According to DFT-HSE06, the C interstitial at SiO₂/4H-SiC interfaces on the two polar faces (interface 1 of 4H-SiC(0001) (Si face) with SiO₂, 4.2 Å into the 4H-SiC, 1 C + 2 Si neighbours bonded for q = +2, 1 C + 3 Si for q = -2) (remark: one site in one model; a lower state of another sort isn't counted; this method missed its lab check) has an effective correlation energy U (charge +1) of 0.78 eV.
According to HSE06 (relaxed in HSE06), interstitial oxygen in amorphous gallium zinc oxide (Ga:Zn = 1:5) (at a site where it relaxes in charge state 0 to a peroxide ion, with O–Zn bonds of 1.94 and 2.00 Å on one O and 1.96 and 1.97 Å on the other) (remark: a learned potential made the glass; not checked against measurements, and a related check on crystals missed; one site in one model) has an effective correlation energy U of -0.55 eV.
At the DFT-r2SCAN level, oxygen interstitial (O_i) in a-In-Ga-Zn-O with In:Ga:Zn = 3:1:1 (at a site where it rests at charge 0 as a peroxide ion, with O bonded to Zn at 2.00 Å, In at 2.19 Å, In at 2.21 Å, and O bonded to In at 2.33 Å, In at 2.42 Å, Zn at 2.50 Å, In at 2.55 Å) (remark: a learned potential made the glass; not checked against measurements, and a related check on crystals missed; a single hole may be bound too weakly; one site in one model) shows an effective correlation energy U of 0.07 eV.
According to DFT-HSE06, interstitial O in amorphous Ga2O3 (at a site where it rests at charge 0 as a peroxide ion, with O bonded to Ga at 1.95 Å, Ga at 1.97 Å, and O bonded to Ga at 1.91 Å, Ga at 2.03 Å) (remark: a learned potential made the glass; not checked against measurements, and a related check on crystals missed; a single hole may be bound too weakly; one site in one model) has an effective correlation energy U of -0.53 eV.
At the DD-PBE0 level, a substitutional nitrogen impurity (N_O) in amorphous In-Ga-Zn-O of composition In:Ga:Zn = 2:1:3 (at an O position whose bonds measured 1.85 and 2.10 Å to Zn and 2.15 Å to In before the defect was introduced) (remark: a learned potential made the glass; not checked against measurements, and a related check on crystals missed; a single hole may be bound too weakly; one site in one model) shows an effective correlation energy U of -0.46 eV.
According to HISS, an interstitial H atom close to the interface between SiO₂ and Si(001) (model no. 2) (0.1 Å into the Si from interface 2, bonded to 2 Si at charge +1, bonded to 1 Si at charge -1) (remark: one site in one model; includes a wider rearrangement of the stack; its depth differs with its charge; the same calculation in HSE06 missed its lab check) has an effective correlation energy U (charge 0) of 0.36 eV.
At the DFT-HSE06 level, interstitial H near the interface of amorphous Al2O3 on amorphous InGa3Zn2O8 (0.6 Å into the amorphous Al2O3 from interface 1, bonded to 1 O at charge +1, bonded to 2 O at charge -1) (remark: one site in one model; the H stays a proton, with its electrons on the stack's own atoms; this method missed its lab check) shows an effective correlation energy U (charge 0) of -3.20 eV.
At the HISS level, oxygen interstitial (O_i) in a-In-Ga-Zn-O with In:Ga:Zn = 1:4:1 (at a site where it rests at charge 0 as a peroxide ion, with O bonded to Ga at 1.85 Å, and O bonded to Ga at 1.87 Å, Ga at 2.26 Å) (remark: a learned potential made the glass; not checked against measurements, and a related check on crystals missed; a single hole may be bound too weakly; one site in one model; includes a lasting rearrangement of the glass; a lower form of another sort isn't counted) shows an effective correlation energy U of -1.28 eV.
According to HISS, an interstitial O₂ molecule in a-GaZnO with Ga:Zn = 1:1 (adjacent to a void, where the charge 0 state is a triplet O₂ molecule with no metal bound to either O) (remark: a learned potential made the glass; not checked against measurements, and a related check on crystals missed; one site in one model) has an effective correlation energy U of 0.16 eV.
At the DFT-HSE06 level, oxygen interstitial (O_i) in a-In-Ga-Zn-O with In:Ga:Zn = 2:1:1 (at a site where it rests at charge 0 as a peroxide ion, with O bonded to Zn at 2.06 Å, In at 2.18 Å, In at 2.40 Å, and O bonded to In at 2.16 Å, In at 2.19 Å, Zn at 2.28 Å) (remark: a learned potential made the glass; not checked against measurements, and a related check on crystals missed; a single hole may be bound too weakly; one site in one model) shows an effective correlation energy U of -0.61 eV.
At the TASK level, an O vacancy near the interface of amorphous SiO2 on amorphous InGaZnO4 (model 2) (3.4 Å into the amorphous InGaZnO4 from interface 2, at a site bonded to 1 Ga + 1 In + 1 Zn) (remark: one site in one model; includes a wider rearrangement of the stack; a lower structure may be missing; the same calculation in HSE06 missed its lab check) shows an effective correlation energy U (charge +1) of -0.26 eV.
According to HISS, oxygen interstitial (O_i) in a-In-Ga-Zn-O with In:Ga:Zn = 1:2:1 (site hosting a peroxo group at defect charge 0, one O having Ga neighbors at 1.91 and 2.11 Å, its partner Ga at 1.95 Å and Zn at 2.03 Å) (remark: a learned potential made the glass; not checked against measurements, and a related check on crystals missed; a single hole may be bound too weakly; one site in one model; includes a lasting rearrangement of the glass) has an effective correlation energy U of -1.24 eV.
According to DFT-r2SCAN, N on O's site in amorphous In-Zn oxide (In:Zn = 1:3) (at an O site originally bonded to Zn at 1.99 Å, Zn at 2.02 Å, In at 2.13 Å, In at 2.30 Å) (remark: a learned potential made the glass; not checked against measurements, and a related check on crystals missed; a single hole may be bound too weakly; one site in one model; the holes would rather be in the valence band) has an effective correlation energy U of 0.43 eV.
According to DFT-r2SCAN, Ga vacancy (V_Ga) near the heterojunction of pseudomorphic Al₀.₅Ga₀.₅N with GaN(0001) (d = 6.0 Å into Al₀.₅Ga₀.₅N from interface 2, (000-1) N-face of GaN abutting Al₀.₅Ga₀.₅N, NN: 4 N) (remark: one site in one model; the same calculation in HSE06 missed its lab check) has an effective correlation energy U (charge -1) of 0.42 eV.
According to TASK, an O vacancy near the interface of amorphous ZrO2 on amorphous Al2O3 (4.1 Å into the amorphous ZrO2 from interface 2, at a site bonded to 3 Zr) (remark: one site in one model; not converged with the cell's size; a lower structure may be missing; the same calculation in HSE06 missed its lab check) has an effective correlation energy U (charge +1) of 0.23 eV.
At the HSE06 (relaxed in HSE06) level, an interstitial O2 molecule in amorphous In-Zn oxide (In:Zn = 1:5) (at a site beside a void where it rests at charge 0 as a triplet O2 molecule, with O bonded to no metal, and O bonded to Zn at 2.27 Å) (remark: a learned potential made the glass; not checked against measurements, and a related check on crystals missed; one site in one model) shows an effective correlation energy U of -0.10 eV.
According to DD-PBE0, N on O's site in amorphous InGaZnO4 of low density (5.53 g/cm³) (at an O site originally bonded to Ga at 1.86 Å, Zn at 1.94 Å, In at 2.32 Å, In at 2.40 Å) (remark: a learned potential made the glass; not checked against measurements, and a related check on crystals missed; a single hole may be bound too weakly; one site in one model) has an effective correlation energy U of 0.04 eV.
At the DD-PBE0 level, a peroxide O-O dimer (self-trapped holes, defect charge +2) in amorphous In-Ga-O (1:5 In:Ga) (in the few-Å vicinity of a VBM O atom, initially threefold coordinated (Ga 1.81 Å, Ga 1.98 Å, In 2.07 Å)) (remark: a learned potential made the glass; not checked against measurements, and a related check on crystals missed; a single hole may be bound too weakly; one site in one model) shows an effective correlation energy U of -0.35 eV.
According to DD-PBE0, oxygen interstitial (O_i) in a-In-Ga-Zn-O with In:Ga:Zn = 2:3:1 (site with a peroxo group for q = 0, binding Ga (1.97 Å) and two In (2.33, 2.58 Å) through one O, and two In (2.29, 2.43 Å) through the other) (remark: a learned potential made the glass; not checked against measurements, and a related check on crystals missed; a single hole may be bound too weakly; one site in one model) has an effective correlation energy U of -0.44 eV.
At the TASK level, a Si dangling bond (backed by three Si, a centre of the Pb family) near the interface of SiO2 on Si0.75Ge0.25(110) strained to Si (1.0 Å into the Si0.75Ge0.25 from interface 1) (remark: one site in one model; the same calculation in HSE06 failed its lab check on Si and SiC) shows an effective correlation energy U (charge 0) of 0.84 eV.
According to HISS, substitutional N on the O site in amorphous In-Ga-O (In:Ga = 3:1) (at an O site with original Ga–O bonds of 1.89 and 1.98 Å and In–O bonds of 2.15 and 2.45 Å) (remark: a learned potential made the glass; not checked against measurements, and a related check on crystals missed; a single hole may be bound too weakly; one site in one model) has an effective correlation energy U of -0.66 eV.
According to DFT-HSE06, an O vacancy near the interface of amorphous HfO2 on amorphous InGaZnO4 (0.0 Å into the amorphous HfO2 from interface 1, at a site bonded to 2 Hf + 1 In + 1 Zn) (remark: one site in one model; includes a wider rearrangement of the stack; not converged with the cell's size; a lower structure may be missing; this method missed its lab check) has an effective correlation energy U (charge +1) of -1.45 eV.
According to DFT-r2SCAN, an interstitial O₂ in amorphous InGaZnO_x (In:Ga:Zn = 5:1:6) (at a site beside a void where it rests at charge 0 as a triplet O2 molecule, with O bonded to Zn at 2.41 Å, and O bonded to Zn at 2.44 Å, Zn at 2.47 Å) (remark: a learned potential made the glass; not checked against measurements, and a related check on crystals missed; one site in one model; in a larger cell the conduction band may take its electrons) has an effective correlation energy U of 0.36 eV.
According to HSE06 (relaxed in HSE06), oxygen interstitial (O_i) in a-In-Ga-Zn-O with In:Ga:Zn = 5:1:3 (at a site where it rests at charge 0 as a peroxide ion, with O bonded to Ga at 1.92 Å, In at 2.46 Å, In at 2.61 Å, and O bonded to Zn at 2.11 Å, In at 2.15 Å) (remark: a learned potential made the glass; not checked against measurements, and a related check on crystals missed; one site in one model) has an effective correlation energy U of -0.40 eV.